Computed values

Task: estimate the LAK on r2SCAN geometries result for bulk BAs (F-43m) in which Zn substitutes for 6.25% of the B (N_Zn = 2.3×10²¹ cm⁻³) (without spin-orbit coupling, periodic arrangement of neutral dopant atoms, undoped bulk r2SCAN cell dimensions) (remark: the same calculation in HSE06 missed its lab check; the mass is rough, as the band is strongly mixed).
Answer: m*h,opt 0.405 mₑ and bare plasma frequency ωp 2.79 eV

Q: What does r²SCAN give for Si3Ge (P-4m2) with a substitutional Ga concentration of 1.9×10²⁰/cm³ (0.521% of Si lattice sites) (chemically ordered alloy, supercell of neutral dopants, mm2 dopant site with 2 Si and 2 Ge nearest neighbors, lattice constants from undoped r2SCAN, SOC not included) (remark: the same calculation in HSE06 missed its lab check; another form is close in energy, and other methods may prefer it)?
A: The m*h,opt is 0.320 mₑ and the bare plasma frequency ωp is 0.901 eV.

Task: estimate the TASK on r2SCAN geometries result for BP (F-43m) with Mg on 3.12% of the B sites (1.3×10²¹ cm⁻³) (periodic array of neutral dopants, at the undoped r2SCAN lattice, no spin-orbit coupling) (remark: the same calculation in HSE06 missed its lab check; the mass is rough, as the band is strongly mixed).
Answer: m*h,opt 0.449 mₑ and bare plasma frequency ωp 2.03 eV

Q: What does TASK on r2SCAN+rVV10 geometries give for 2H-WS2 (space group P63/mmc) with Sb replacing 1% of the S atoms (3.7×10²⁰ cm⁻³) (bulk layered structure, periodically repeated neutral impurities, r2SCAN+rVV10 lattice of the pure host, spin-orbit coupling not included) (remark: the same calculation in HSE06 missed its lab check)?
A: The m*h,opt is 0.731 mₑ and the bare plasma frequency ωp is 0.833 eV.